First-principles data

At the ωB97M-V//PBE0-D3(BJ) level, the gas-phase reaction Y(vinyl)3 → Y(vinyl)2 + vinyl (remark: not checked against measurements) shows a bond dissociation enthalpy at 298 K of 352.4 kJ/mol, a Gibbs energy of reaction at 298 K and 1 bar of 300 kJ/mol, a Gibbs energy of reaction at 500 K and 1 bar of 263 kJ/mol and a Gibbs energy of reaction at 700 K and 1 bar of 227 kJ/mol.
According to r2SCAN+rVV10, the reaction Si (adatom) + Ge (top layer) → Si (top layer) + Ge (adatom) (an adatom's exchange into the top layer) on clean Si(001)-(2×1) with a top layer of Ge (cell cross-section 2.36 nm² parallel to the surface) has a zero-point correction to the activation barrier of -0.01 eV and a zero-point correction to the reaction energy of 0.00 eV.
At the scalar-relativistic MP2 level, the Hg + Tl system (two neutral atoms in free space) (lowest state found, classical two-body scattering using the repulsive portion of V(R), COM collision energy) (remark: not checked against measurements) shows a momentum-transfer cross section (at 100 eV) of 6.30 Å² and a momentum-transfer cross section (at 300 eV) of 4.19 Å².
At the B2GP-PLYP-D3(BJ)//ωB97X-D3(BJ) level, the gas-phase dissociative ionization e⁻ + In(OMe)2 → In(OMe)⁺ + OCH3 + 2 e⁻ (remark: not checked against measurements) shows a thermochemical threshold energy at 0 K of 9.42 eV.
According to PBEsol on r2SCAN+rVV10 geometries, a shorted capacitor of polar (Pca21) Hf0.5Zr0.5O2 (111) between Ru(0001) electrodes (6 cation planes thick, ordered alloy, hcp Ru strained to fit the film, abrupt single-domain model, polarization counted from cubic fluorite, with 1/4 O added for each outermost cation at its top interface, polarized away from the top interface) (remark: not checked against measurements) has an out-of-plane electric field in the film (negative if it opposes the polarization) of 0.7 MV/cm.
At the PBEsol on HSE06 geometries level, the model's 10 Y atoms bonded to seven O in the amorphous Y2O3 in a stack of a-Y2O3/a-SiO2 stack (remark: atoms' shifts narrowly missed their lab check; one small model of the interface) shows a mean initial-state Y 3d binding-energy shift (relative to the mean line inside the amorphous Y2O3) of 0.26 eV, a lowest initial-state Y 3d binding-energy shift (relative to the mean line inside the amorphous Y2O3) of -0.47 eV and a highest initial-state Y 3d binding-energy shift (relative to the mean line inside the amorphous Y2O3) of 0.98 eV.
At the r2SCAN ΔSCF on r2SCAN+rVV10 geometries level, a Cl atom (in Cl2Sn; bonded to Sn, and to Ni of the surface) of reacted SnCl4 (split into Cl2Sn (on Ni and Si) and 2 × Cl (on Si)) on clean NiSi(010) surface (indexed in Pnma with b as the shortest axis) (0.89 nm⁻² coverage) (remark: its lab check passed, but had no case like this; the thin slab distorts; the surface is metastable, as it has a lower form; other products may be lower) shows a core-level Cl 2p3/2 binding energy (from the Fermi level, calibrated to one measured line) of 198.01 eV.
At the optB88-vdW//rev-vdW-DF2 level, the elementary step AlH3Cl* + TiCl3* → TiHCl3* + AlH2Cl* on Al-terminated Al3Ti(110) (remark: the same calculation in rev-vdW-DF2 missed its lab check; the saddle is only one stage's, and another may be higher; DFT didn't follow the whole path) shows an activation barrier from the separately adsorbed reactants of 0.52 eV.
At the r2SCAN meta-GGA level, a Si dangling bond (backed by two Si and one Ge, a centre of the Pb family) near the interface of SiO2/Si0.75Ge0.25(001) strained to Si (0.9 Å into the Si0.75Ge0.25 from interface 1, total charge 0, reaction: Si-H → bare Si + H on a nearby anion) (remark: one path at one site in one model; only H's modes are counted; the same calculation in HSE06 missed its lab check) shows a zero-point correction to the forward barrier (with hydrogen) of -0.070 eV, a zero-point correction to the forward barrier (with deuterium) of -0.049 eV, a zero-point correction to the reverse barrier (with hydrogen) of -0.137 eV, a zero-point correction to the reverse barrier (with deuterium) of -0.097 eV, a zero-point correction to the reaction energy (with hydrogen) of 0.067 eV and a zero-point correction to the reaction energy (with deuterium) of 0.048 eV.
According to r2SCAN-D4//ωB97X-D3(BJ), the product complex of the gas-phase ligand exchange Ni(CH2CHCH2)Cp + AlH3 → NiH(CH2CHCH2) + AlH2Cp (2S+1 = 1) (remark: not checked against measurements) has an enthalpy at 298 K relative to the separated reactants of -114.5 kJ/mol.
According to HSE06-D3//r2SCAN+rVV10, AlMe2Cl adsorbed on α-cristobalite SiO2(101) with 4.9 single silanols per nm² (associative (non-dissociative) adsorption at 0.61 nm⁻²) (remark: the same calculation in r2SCAN+rVV10 missed its lab check; counts from the monomer, though the vapour can be largely dimers) has an adsorption energy (negative if bound) of -1.47 eV.
At the optB88-vdW//rev-vdW-DF2 level, SiCl2N(CH3)2* → N(CH3)2* + SiCl2* on Si-terminated IrSi(011) (lattice parameters b < a < c) (remark: the same calculation in rev-vdW-DF2 missed its lab check) shows an activation barrier from the adsorbed reactant of 0.50 eV.
According to r2SCAN meta-GGA, hydrogen interstitial (H_i) in amorphous Ga-Zn oxide with Ga:Zn = 2:1 (hydroxyl on Ga and Zn (O–metal distances 1.91 and 1.93 Å in that order), charge +1, closest O to H outside the hydroxyl at 1.72 Å) (remark: a learned potential made the glass; this method's wavenumbers just missed their lab check) has a harmonic O-H stretch wavenumber of 3310 cm-1, a O-H bond length of 0.984 Å and a Bader charge of H of 0.61 e.
According to r2SCAN-D4//PBE0-D3(BJ), the gas-phase reaction GeH3(OiPr) → GeH4 + Me2CO (remark: not checked against measurements) has a reaction enthalpy at 298 K of 61.6 kJ/mol.
At the rev-vdW-DF2//r2SCAN+rVV10 level, the reaction [C2H3N3]* + Ru(tmm)(CO)3 → [C2H3N3]Ru(tmm)(CO)2* + CO (Ru(tmm)(CO)3 = tricarbonyl(trimethylenemethane)ruthenium) at a full inhibitor layer of 1,2,4-triazole (bound by triazole → C2H3N3*; 3.8 per nm²), less one molecule per cell, on bare Ru(0001) (1.57 nm² cell) (remark: not checked against measurements; other bonds change too) shows a reaction energy (from the separated reactants to the separated products) of -0.90 eV.
At the DD-r2SCAN level, a Ti(i) center in beta-trisilicon tetranitride (M_tot = 2 μ_B at q = 0, M_tot = 1 μ_B at q = -1, metastable state at q = -1) (remark: one charge is never the lowest (negative U); such values missed their lab check) shows an emission width at 0 K (hole capture at charge -1) of 0.50 eV.
According to r2SCAN+rVV10, a slab model of the monoclinic HfO2 (-111) surface (P21/c, free-standing, 5 cation layers) (-3% in-plane biaxial strain, unpassivated) (remark: not checked against measurements) has a surface energy (mean of both faces, relative to the equally strained crystal) of 1.40 J/m2, an energy relative to the bulk monoclinic (P21/c) phase without strain of 452.2 meV per cation, an energy of the equally strained crystal that it was cut from relative to the bulk monoclinic (P21/c) phase without strain of 94.9 meV per cation and a magnitude of the difference between its faces' vacuum levels of 0.00 eV.
At the r2SCAN + Landauer transport level, the Σ3 (22-1)/(001)[1-10] asymmetric tilt grain boundary in fluorite NiSi2 (remark: this method missed its lab check on pure metals' clean boundaries; may not be converged) shows a specific resistance of 3.07 fΩ m², a mean electron reflection probability (incident from the (22-1) grain) of 64.1 %, a mean electron reflection probability (incident from the (001) grain) of 60.2 % and a Landauer conductance per area of 0.2024 ×10¹⁵ S/m².
At the r2SCAN+rVV10 level, a slab model of the orthorhombic Pca21 Hf0.5Zr0.5O2 (011) surface (free-standing, 8 cation layers) (spontaneous polarization along c, Hf/Zr/Hf/Zr plane sequence, top and bottom surfaces each with 3 HF added per 37 Å²) (remark: not checked against measurements) shows an effective coordination number in cation layer 1 (counted from the polarization's positive face) of 6.2, an effective coordination number in cation layer 2 (counted from the polarization's positive face) of 6.8, an effective coordination number in cation layer 3 (counted from the polarization's positive face) of 6.5, an effective coordination number in cation layer 4 (counted from the polarization's positive face) of 6.5, an effective coordination number in cation layer 5 (counted from the polarization's positive face) of 6.4 and an effective coordination number in cation layer 6 (counted from the polarization's positive face) of 6.6.
At the DFT-LDA level, a perovskite cell of 8 CaTiO3 units with 3 of its titanium atoms replaced by tin (one special quasirandom structure, stress-free, space group P1, pseudo-cubic axes ordered a ≤ b ≤ c) (remark: not checked against measurements; includes local shifts around the defects) shows a mean polar displacement of Ti along a of 0.022 Å, a mean polar displacement of Ti along b of 0.017 Å and a mean polar displacement of Ti along c of 0.025 Å.
According to r2SCAN meta-GGA, Pt on Au's site next to a vacancy of Au in Au in Fm-3m (in the lowest form on its migration path) (remark: a rival form or path lies close; the same calculation in PBEsol missed its lab check) has a lowest principal value of the elastic dipole (positive if it expands the crystal) of -10.5 eV, a middle principal value of the elastic dipole (positive if it expands the crystal) of -10.1 eV and a highest principal value of the elastic dipole (positive if it expands the crystal) of -10.1 eV.
According to r2SCAN+rVV10//rev-vdW-DF2, the reaction MoO2F2(g) + 3/2 N2H4(g) → Mo(s) + 3/2 N2(g) + 2 H2O(g) + 2 HF(g) (remark: this method missed its lab check, putting depositions too far uphill) has an electronic reaction energy of 0.14 eV, a reaction free energy with each gas at 1 bar (200 °C) of -2.02 eV, a reaction free energy with each gas at 1 bar (300 °C) of -2.43 eV and a reaction free energy with each gas at 1 bar (400 °C) of -2.84 eV.
At the r2SCAN meta-GGA level, the (H(i) + N(i)) complex in wurtzite gallium mononitride (net charge 0 e) shows a Bader charge of N (one atom 2.7 Å from the defect's centre) of -1.61 e, a Bader charge of Ga (one atom 2.8 Å from the defect's centre) of 1.61 e, a Bader charge of N (one atom 2.8 Å from the defect's centre) of -1.61 e, a Bader charge of Ga (one atom 2.9 Å from the defect's centre) of 1.61 e, a Bader charge of Ga (one atom 3.0 Å from the defect's centre) of 1.61 e and a Bader charge of Ga (one atom 3.2 Å from the defect's centre) of 1.62 e.
According to B2GP-PLYP-D3(BJ)//ωB97X-D3(BJ), gaseous AlF (name: aluminium monofluoride) has a vertical ionization energy of 9.63 eV and an adiabatic ionization energy of 9.57 eV.